DFT results

At the r2SCAN level, LaNaGeS4 in P2_1, #4 shows a magnetization M of 0.0 μ_B/atom.

According to r2SCAN, LuAlGeO5 in Pbam has a crystal density of 7.13 g cm⁻³, an energy relative to competing phases of -4 meV/atom and a cohesive energy of 6.24 eV per atom.